With GGA-PBEsol, we obtain for Co4ZnAl3 (space group P4/mmm) (at the lattice parameters of Co4ZnGa3) a bulk modulus of 181 GPa.
With HSE06+BSE, we obtain for In2PbZnCl6 (space group R-3) a n at 589 nm including e–h interaction of 2.370.
With AM05, we obtain for Y2CoMnCSi2 (space group Cm) a D(E) averaged from about 0.2 eV below to about 0.2 eV above E_F of 0.469 states/eV per atom.
With mTASK, we obtain for Sr2GeTe4 (space group P21/m) (at the lattice parameters of Ba2GeTe4) a computed minimum direct band gap of 1.483 eV.
With SCAN+rVV10, we obtain for VPt3Se6Te2 (space group P3m1) (remark: doubtful: the cells may differ in a second way, such as a distortion that only some of them made, so their differences needn't come from the stated change) a D(E) averaged from about 0.4 eV below to about 0.4 eV above E_F of 0.386 states/eV per atom.
Calculations on VPd2 (space group Immm) ((010) in-plane biaxial strain of +2%, no out-of-plane cell relaxation) with HSE yield a computed electronic band gap of 0.00 eV.
With SevenNet-0 (machine-learned potential), we obtain for PtCuF4 (space group Immm) a heat of formation of -1.19 eV per atom.
With r2SCAN+D3(BJ), we obtain for C20H16Br2 (space group P-1) (-1.6% isotropic strain within the (001) plane) an electron effective mass m* of 1.42 m0.